Calculated properties

| Compound | Symmetry | Theory | CBM effective mass [m_e] |
|---|---|---|---|
| triclinic C₉H₇N₅ | P-1 | r2SCAN+rVV10 | 3.30 |
| monoclinic C₄H₄BaO₆ (barium tartrate) | P2₁/c | r2SCAN+rVV10 | 6.20 |
| Pb3Ho2Sn3S12 | Pmc21 | r2SCAN meta-GGA | 0.47 |
| Ba2InAsS5 | Cmc21 | r2SCAN+rVV10 | 0.84 |
| monoclinic Na₃SnSiO₄(BO₃) | P2₁/m | r2SCAN meta-GGA | 0.51 |
| rhombohedral ordered Ba₀.₈Sr₀.₂SnO₃ | R-3m | r2SCAN meta-GGA | 0.21 |
| triclinic Cs₂ZnP₂Se₆ | P-1 | r2SCAN+rVV10 | 0.78 |
| RbNaMgP2O7 | Pna21 | r2SCAN meta-GGA | 0.55 |